DFT results

1. HfF4(100) surface, reaction Hf* + 4 F* + 2 NH3(g) → Hf vacancy + HfF4(NH3)2(g) at a top Hf atom (originally bonded to 6 F), 1.52 nm² surface cell: rev-vdW-DF2//r2SCAN+rVV10 (remark: not checked against measurements) overall reaction energy per atom removed 0.91 eV
2. CoCl2(10-14) surface, reaction Co* + 2 Cl* + H(Me2amd)(g) → Co vacancy + CoCl(Me2amd)(g) + HCl(g) (Me2amd = N,N'-dimethylacetamidinate) at a top Co atom (originally bonded to 5 Cl), 1.49 nm² surface cell: RPBE//r2SCAN+rVV10 (remark: r2SCAN+rVV10 missed its lab check on which materials etch) overall reaction energy per atom removed 1.11 eV
3. CuCl2 (bulk) [C2/m], etch reaction CuCl2(s) + 2 N2H4(g) → CuCl2(N2H4)2(g): RPBE//r2SCAN+rVV10 (remark: only r2SCAN+rVV10 has a lab check's verdict) overall reaction energy per atom removed -1.09 eV
4. AgCl(100) surface, reaction Ag* + Cl* + CF3COOH(g) → Ag vacancy + Ag(CF3COO)(g) + HCl(g) at a top Ag atom (originally bonded to 4 Cl), 1.81 nm² surface cell: rev-vdW-DF2//r2SCAN+rVV10 (remark: r2SCAN+rVV10 missed its lab check on which materials etch; the whole slab distorted, so it may not be the real surface) overall reaction energy per atom removed 2.84 eV